r²SCAN predicts that HfZrCu4Al2 (P-6m2) has a plasma energy of 3.70 eV, an rms Fermi velocity ⟨v_F²⟩^(1/2) of 4.92 ×10⁵ m/s, a bulk resistivity × electron mean free path of 18.3 ×10⁻¹⁶ Ω m², a minimum plasma energy ħω_p of 3.63 eV, a maximum Drude plasma frequency of 3.84 eV and a resistivity scaling figure of merit ρλ for the best axis of 15.4 ×10⁻¹⁶ Ω m².

r²SCAN gives ScNbSnC (P-6m2) a volume of 16.6 Å³ per atom.

r²SCAN gives Ca2Ni2Si (C2/c) an interband imaginary permittivity ε″ at 3 eV of 8.4 and an interband imaginary permittivity ε″ at 5 eV of 5.0.

r²SCAN predicts that Y2InO4Br (Cmcm) has a volume of 16.5 Å³ per atom.

r2SCAN+U gives Ba3Sn2MoO9 (C2/m) an electron effective mass along the b axis of 1.1 m_0 and an electron effective mass at 18° from c* of 43 m_0.

r2SCAN+rVV10 gives Rb6OBr4 (R-3c) a Rb–O nearest-neighbor distance of 2.71 Å and a Rb–Br nearest-neighbor distance of 3.36 Å.

r2SCAN+rVV10 gives RbSrSb (Pnma) an electron effective mass m* of 0.23 m_0.

r²SCAN predicts that HfAuZn (P63/mmc) has a ⟨ε_2^inter⟩ (800–2500 nm) of 27.